Ca2Au6Sb in P-3m1, (10-10) facet, 5.5 Å film by DFT (PBEsol) (remark: doubtful) → density of states within about 0.2 eV of the Fermi level 0.446 states/eV per atom
YScSe2 in R3m by DFT-LDA → density of states within about 0.2 eV of the Fermi level 0.358 states/eV per atom, mean Fermi velocity 2.811 10⁵ m/s
BaZn2Bi2 in I4/mmm, (1 0 0) facet, 7.5 Å film by DFT (PBEsol) (remark: doubtful) → density of states within about 0.2 eV of the Fermi level 0.315 states/eV per atom
Ni2AuCu8 in C2/m, (0 0 1) facet, 16.5 Å film by HSE06 hybrid DFT → density of states within about 0.2 eV of the Fermi level 0.279 states/eV per atom
Ta5W4Cu in P4/mmm by DFT (PBEsol) → density of states within about 0.2 eV of the Fermi level 0.799 states/eV per atom, shear modulus (Hill average) 72.65 GPa, Young's modulus (Hill average) 198.3 GPa, elastic constant C11 347.8 GPa, elastic constant C12 212.7 GPa, elastic constant C13 183.2 GPa
Sc5S2 in C2/c, (0 0 1) facet, 6.2 Å film by DFT (PBEsol) → density of states within about 0.2 eV of the Fermi level 1.433 states/eV per atom
Pd3Te2 in Ibam, (0 1 0) facet, 5.5 Å film by HSE12 → density of states within about 0.2 eV of the Fermi level 0.477 states/eV per atom
Sc6IrAg5 in Cmmm, (0 1 0) facet, 14.3 Å film by DFT (PBEsol) → density of states within about 0.2 eV of the Fermi level 0.880 states/eV per atom